When NiAs-type chromium(II) selenide [#194] is calculated with BLYP (remark: not the ground state), the total magnetic moment per atom is 1.92 μB per atom.
We ran LDA on Fe₂O₃ (ferric oxide) [#167] and found that its total magnetic moment per atom is 0.40 μB per atom. Experimentally, Fe2O3 (γ (cubic, spinel type), Fd-3m) has a saturation moment per atom of 0.478 μB (at saturation).
When the (11-20) surface of CoAg [P-6m2] (4.1 Å film) is calculated with PBE, the total magnetic moment per atom is 0.94 μB per atom.
We ran HSE06 on the lithium manganese chloride Li₆MnCl₈ [#225] and found that its total magnetic moment per atom is 0.33 μB per atom.
We ran WC on the (110) face of intermetallic MnCo₃ [#123] (3.9 Å film) and found that its total magnetic moment per atom is 2.17 μB per atom.
When the (111) face of Cu3Au-type MnPt₃ (4.4 Å film) is calculated with PBE, the total magnetic moment per atom is 1.12 μB per atom.
When the (110) surface of L10 NiFe [P4/mmm] (5.2 Å film) is calculated with LDA (remark: doubtful: the k-mesh, or the interpolation on it, may be too coarse), the total magnetic moment per atom is 1.69 μB per atom.
When the tantalum titanium niobium oxide TaTiNb₂O₈ [#47] is calculated with r2SCAN, the total magnetic moment per atom is 0.10 μB per atom.
We ran LDA on CoCrS₂Br₂ [#25] and found that its total magnetic moment per atom is 0.49 μB per atom.
We ran r²SCAN+rVV10 on the (001) surface of LaMnSi2 [Cmcm] (8.0 Å film) and found that its total magnetic moment per atom is 0.73 μB per atom.
We ran revTPSS on the iron nickel oxide FeNiO₂ [#123] and found that its total magnetic moment per atom is 1.50 μB per atom.
We ran PBE on VSe₂ (vanadium diselenide) [#164] (remark: not the ground state) and found that its total magnetic moment per atom is 0.22 μB per atom.
When the (001) face of B20 manganese monosilicide (9.0 Å film) is calculated with LDA, the total magnetic moment per atom is 0.74 μB per atom.
When the titanium ruthenium oxide TiRuO₄ [#65] is calculated with PBE, the total magnetic moment per atom is 0.23 μB per atom.
When the (110) face of thortveitite-type manganese pyrovanadate (5.1 Å film) is calculated with r2SCAN, the total magnetic moment per atom is 0.91 μB per atom.
We ran PBE+rVV10L on the (111) face of bcc iron (8.9 Å film) and found that its total magnetic moment per atom is 2.34 μB per atom.